DFT results

1. Si-I, silicon vacancy next to the fluorine interstitial (V_{Si}–Fᵢ), charge -1, spin 1, about C3v symmetry, nucleus: Si with 4 Si at 2.35 to 2.36 Å, 3.89 Å from the atom with the most spin, mean of 3 alike: HSE (remark: the isotropic part lacks core polarization) ²⁹Si isotropic hf coupling (A_xx + A_yy + A_zz)/3 -12.4 MHz, ²⁹Si anisotropic hyperfine parameter b (with A∥ = a + 2b) -1.57 MHz
2. 4H-SiC, vacancy on the carbon sublattice next to a vacancy on the carbon sublattice (VC–VC), 4H polytype, charge -1, spin 1/2, on the quasi-cubic site of C and the quasi-cubic site of C, about C1 symmetry, nucleus: Si with 3 C at 1.87 to 1.93 Å, 3.12 Å from the atom with the most spin: r2SCAN on HSE06 geometries (remark: the isotropic part lacks core polarization) ²⁹Si isotropic hf coupling (A_xx + A_yy + A_zz)/3 -112 MHz, ²⁹Si anisotropic hyperfine parameter b (with A∥ = a + 2b) -10.1 MHz
3. β-Si₃N₄, vacancy on the nitrogen sublattice next to a vacancy on the silicon sublattice (VN–VSi), charge 0, spin 1/2, on the N site with 3 Si at a mean 1.73 Å, about Cs symmetry, nucleus: Si with 4 N at 1.62 to 1.78 Å, 3.39 Å from the atom with the most spin, mean of 2 alike: HSE (remark: the isotropic part lacks core polarization) ²⁹Si isotropic hf coupling (A_xx + A_yy + A_zz)/3 3.48 MHz, ²⁹Si anisotropic hyperfine parameter b (with A∥ = a + 2b) -0.34 MHz